Simulation summary

Within rev-vdW-DF2, the reaction Ir(MeCp)(cod)* → Ir(MeCp)* + cod* on Ir(211) (cod: 1,5-cyclooctadiene) (remark: DFT didn't follow the whole path; an earlier saddle may be higher) is found to have a Ir-C distance in the transition state (breaking bond) of 3.24 Å, a magnitude of the transition state's imaginary frequency (rigid slab) of 91 cm-1, a net Bader charge on the adsorbate in the transition state of -0.31 e and a zero-point correction to the forward barrier of -0.07 eV.